First-principles data

At the r²SCAN-D4//ωB97X-D3(BJ) level, the gas-phase dissociative ionization e⁻ + CoCp(PMe3) → Co(PMe3) + Cp⁺ + 2 e⁻ (remark: not checked against measurements; a ground state's spin is unsure) shows a thermochemical reaction threshold ΔE(0 K) of 12.19 eV. At the CCSD(T)//ωB97X-D3(BJ) level, dissociative electron attachment to gas-phase SiCl₂(THF) yielding SiCl₂⁻ and tetrahydrofuran (thf: tetrahydrofuran) (remark: not checked against measurements) shows a thermochemical reaction threshold ΔE(0 K) of -0.35 eV. At the B2GP-PLYP-D3(BJ)//ωB97X-D3(BJ) level, the gas-phase ion-pair formation e⁻ + Co(acac)(C2H4) → Co(acac)⁻ + C2H4⁺ + e⁻ (acac: acetylacetonato) (remark: not checked against measurements; spin-contaminated) shows a thermochemical reaction threshold ΔE(0 K) of 11.44 eV. At the B2GP-PLYP-D3(BJ)//ωB97X-D3(BJ) level, the gas-phase dissociative electron attachment e⁻ + Y(OH)(OEt)2 → Y(OEt)2⁻ + OH (remark: not checked against measurements) shows a thermochemical reaction threshold ΔE(0 K) of 4.46 eV. According to r²SCAN-D4//ωB97X-D3(BJ), the gas-phase dissociative electron attachment e⁻ + LaEt2(OH) → LaEt2⁻ (rearranged) + OH (remark: not checked against measurements) has a thermochemical reaction threshold ΔE(0 K) of 4.66 eV. At the r²SCAN-D4//ωB97X-D3(BJ) level, the gas-phase ion-pair formation e⁻ + Si(NMe2)(OMe)3 → Si(OMe)3⁻ + NMe2⁺ (rearranged) + e⁻ (remark: not checked against measurements) shows a thermochemical reaction threshold ΔE(0 K) of 8.76 eV. According to B2GP-PLYP-D3(BJ)//ωB97X-D3(BJ), the gas-phase ion-pair formation e⁻ + AlMe(NMe2)2 → AlMe(NMe2)⁻ + NMe2⁺ (rearranged) + e⁻ (remark: not checked against measurements) has a thermochemical reaction threshold ΔE(0 K) of 8.74 eV. At the B2GP-PLYP-D3(BJ)//ωB97X-D3(BJ) level, the gas-phase ion-pair formation e⁻ + Al(NMe2)3 → Al(NMe2)2⁻ + NMe2⁺ (rearranged) + e⁻ (remark: not checked against measurements) shows a thermochemical reaction threshold ΔE(0 K) of 8.63 eV. According to r²SCAN-D4//ωB97X-D3(BJ), the gas-phase dissociative electron attachment e⁻ + Y(NH2)(OEt)2 → Y(OEt)2⁻ + NH2 (remark: not checked against measurements) has a thermochemical reaction threshold ΔE(0 K) of 3.19 eV. At the CCSD(T)//ωB97X-D3(BJ) level, the gas-phase ion-pair formation e⁻ + SnMe3(NHMe) → SnMe3⁻ + NHMe⁺ (rearranged) + e⁻ (remark: not checked against measurements) shows a thermochemical reaction threshold ΔE(0 K) of 7.38 eV. According to CCSD(T)//ωB97X-D3(BJ), the gas-phase ion-pair formation e⁻ + WO2H(OiPr) → W(O)H(OiPr)⁺ + O⁻ + e⁻ (remark: not checked against measurements; some of this molecule's thresholds have a large triples correction) has a thermochemical reaction threshold ΔE(0 K) of 13.63 eV. According to ωB97M-V//ωB97X-D3(BJ), the gas-phase ion-pair formation e⁻ + Mo(NMe2)3 → Mo(NMe2)2⁻ + NMe2⁺ (rearranged) + e⁻ (remark: not checked against measurements) has a thermochemical reaction threshold ΔE(0 K) of 8.30 eV. At the CCSD(T)//ωB97X-D3(BJ) level, the gas-phase ion-pair formation e⁻ + HfF4(C2H4) → HfF4⁻ + C2H4⁺ + e⁻ (remark: not checked against measurements) shows a thermochemical reaction threshold ΔE(0 K) of 10.38 eV. According to r²SCAN-D4//ωB97X-D3(BJ), the gas-phase dissociative electron attachment e⁻ + SeCl(NHtBu) → Se(NHtBu) + Cl⁻ (remark: not checked against measurements) has a thermochemical reaction threshold ΔE(0 K) of -0.99 eV. According to B2GP-PLYP-D3(BJ)//ωB97X-D3(BJ), the gas-phase ion-pair formation e⁻ + Zr(GeH3)(NMe2)3 → Zr(NMe2)3⁺ + GeH3⁻ + e⁻ (remark: not checked against measurements) has a thermochemical reaction threshold ΔE(0 K) of 6.63 eV. According to CCSD(T)//ωB97X-D3(BJ), the gas-phase dissociative ionization e⁻ + ZnMePh → ZnPh + CH3⁺ + 2 e⁻ (remark: not checked against measurements) has a thermochemical reaction threshold ΔE(0 K) of 13.03 eV. At the B2GP-PLYP-D3(BJ)//ωB97X-D3(BJ) level, the gas-phase dissociative ionization e⁻ + Mo(CO)5(py) → Mo(CO)5 + pyridine⁺ + 2 e⁻ (py: pyridine) (remark: not checked against measurements) shows a thermochemical reaction threshold ΔE(0 K) of 10.72 eV. At the r²SCAN-D4//ωB97X-D3(BJ) level, the gas-phase dissociative electron attachment e⁻ + VCpF → VCp⁻ + F (remark: not checked against measurements; a ground state's spin is unsure) shows a thermochemical reaction threshold ΔE(0 K) of 6.11 eV. At the r²SCAN-D4//ωB97X-D3(BJ) level, the gas-phase ion-pair formation e⁻ + CrO2(OH)(OtBu) → CrO2(OtBu)⁺ + OH⁻ + e⁻ (remark: not checked against measurements) shows a thermochemical reaction threshold ΔE(0 K) of 11.25 eV. At the ωB97M-V//ωB97X-D3(BJ) level, the reaction TaCl₄(NiPr₂)(g) + e⁻ → TaCl₃(NiPr₂)⁺(g) + Cl⁻(g) + e⁻ (remark: not checked against measurements) shows a thermochemical reaction threshold ΔE(0 K) of 6.28 eV. According to B2GP-PLYP-D3(BJ)//ωB97X-D3(BJ), the gas-phase dissociative ionization e⁻ + InCl2(iPr-amd) → InCl(iPr-amd)⁺ + Cl + 2 e⁻ (iPr-amd: N,N'-diisopropylacetamidinato) (remark: not checked against measurements) has a thermochemical reaction threshold ΔE(0 K) of 10.24 eV. According to B2GP-PLYP-D3(BJ)//ωB97X-D3(BJ), the gas-phase dissociative electron attachment e⁻ + Hf(OMe)3(OSiMe3) → Hf(OMe)3⁻ + OSiMe3 (remark: not checked against measurements) has a thermochemical reaction threshold ΔE(0 K) of 5.74 eV. At the CCSD(T)//ωB97X-D3(BJ) level, the reaction MnH(CO)₄(g) + e⁻ → MnH(CO)₃⁻(g) + CO⁺(g) + e⁻ (remark: not checked against measurements; some of this molecule's thresholds have a large triples correction) shows a thermochemical reaction threshold ΔE(0 K) of 14.16 eV. According to PBE0-D3(BJ)//ωB97X-D3(BJ), the gas-phase dissociative electron attachment e⁻ + CoCp(chd) → Co(chd)⁻ + Cp (chd: 1,3-cyclohexadiene) (remark: not checked against measurements; the double hybrid and the other functionals disagree; a ground state's spin is unsure) has a thermochemical reaction threshold ΔE(0 K) of 3.49 eV.